DFT (r2SCAN) predicts that rhombohedral NiRhAl$_2$ (R3m, no. 160) (on the lattice of NiAgAl2) has a density of states within about 0.2 eV of the Fermi level of 0.651 states/eV per atom and a mean Fermi velocity of 4.044 10⁵ m/s.

DFT (LDA) gives monoclinic AlIn$_3$Ge$_2$S$_2$ (C2, no. 5) (remark: doubtful: the gap is so narrow that the bands may be inverted) a mean electron effective mass of 0.03 m_e.

DFT (r2SCAN) predicts that orthorhombic magnesium hafnate (Cmcm, no. 63) has a mean electronic relative permittivity of 3.989 and a long-wavelength refractive index (mean over directions) of 1.997.

PBEsol+DMFT gives WMoRu5Ir (Amm2) a largest lasting moment of a d shell in the paramagnet of 0.098 μB, a largest instantaneous moment of a d shell of 1.771 μB and a mass enhancement of the quasiparticles of 1.139.